{"formula": "PbTcI6", "sg": "C2/m", "xc": "r2SCAN+rVV10 shifted to the HSE06 gap", "refractive index at 589 nm (at 12° from c)": 2.97, "refractive index at 589 nm (along b)": 3.23, "refractive index at 589 nm (at 12° from a)": 3.25}
{"formula": "RbTi2Br6", "sg": "C2/m", "xc": "r2SCAN+U+rVV10 shifted to the HSE06 gap", "refractive index at 589 nm (along b)": 1.51, "refractive index at 589 nm (nearly perpendicular to the ab plane)": 1.88, "refractive index at 589 nm (at 8° from a)": 1.92}
{"formula": "monoclinic Hg(IO₃)₂ (mercuric iodate)", "sg": "P2₁, #4", "xc": "r2SCAN+rVV10 shifted to the HSE06 gap", "refractive index at 589 nm (at 33° from a)": 2.13, "refractive index at 589 nm (at 46° from c)": 2.16, "refractive index at 589 nm (along b)": 2.21}
{"formula": "monoclinic YCuTe₂", "sg": "P2/m, #10", "xc": "r2SCAN+rVV10 shifted to the HSE06 gap", "refractive index at 589 nm (at 16° from a)": 4.20, "refractive index at 589 nm (along b)": 4.50, "refractive index at 589 nm (at 17° from c)": 4.60}